Computed values

At the HSE level, LiNbO$_{6}$Te (space group R3, No. 146) shows a theoretical band gap of 3.8 eV. At the a learned potential, on slabs that it relaxed and DFT didn't level, Zr2AlGe2Sb (space group Cmcm) shows a mean surface energy of the equilibrium shape, from slabs that a learned potential relaxed and DFT didn't of 1.38 J/m², a share of the equilibrium shape on its main form of face, from slabs that a learned potential relaxed and DFT didn't of 33 %, a flatness of the equilibrium shape, from slabs that a learned potential relaxed and DFT didn't of 1.47, an elongation of the equilibrium shape, from slabs that a learned potential relaxed and DFT didn't of 1.05 and a sphericity of the equilibrium shape, from slabs that a learned potential relaxed and DFT didn't of 0.91.